Calculated properties

Compound & Space group & System & Method & Result \\
\hline
m-zirconia & - & Na-on-Zr substitution, substituted fraction x = 1/8 & HISS & calculated ε(lowest unoccupied) − ε(highest occupied) 3.240 eV; net spin magnetic moment per cell 3 Bohr magnetons; largest local spin magnetic moment μ$_{spin}$ 0.868 Bohr magnetons \\
Si8C7Ge & F-43m & B substituting for C (site 2 of 2), 1 in 28 & HSE & calculated ε(lowest unoccupied) − ε(highest occupied) 0.000 eV \\
Sn$_2$SrSe$_3$ & No. 164 & As-on-Se substitution (next to 6 Sn), substituted fraction x = 1/12 & HSE & calculated ε(lowest unoccupied) − ε(highest occupied) 0.000 eV \\
Zn$_3$STe$_2$ & No. 21 & neutral Zn self-interstitial, supercell of 24 atoms & GGA-PBEsol & calculated ε(lowest unoccupied) − ε(highest occupied) 0.198 eV \\
SnZnAsSb & No. 24 & In-on-Sn substitution, substituted fraction x = 1/8 & HSE & calculated ε(lowest unoccupied) − ε(highest occupied) 0.000 eV \\
ordered Ba$_{0.8}$Ca$_{0.2}$F$_2$ & No. 87 & neutral Ba vacancy, supercell of 30 atoms & DD-r²SCANH & calculated ε(lowest unoccupied) − ε(highest occupied) 6.768 eV; net spin magnetic moment per cell 2 Bohr magnetons; largest local spin magnetic moment μ$_{spin}$ 0.528 Bohr magnetons \\
Zn$_3$Hg$_3$SeTe$_5$ & No. 6 & - & GGA-PBEsol & calculated ε(lowest unoccupied) − ε(highest occupied) 0.000 eV \\
Sn6GeSi9 & Cm & B substituting for Si (site 8 of 9), 1 in 27 & GGA-PBEsol & calculated ε(lowest unoccupied) − ε(highest occupied) 0.000 eV \\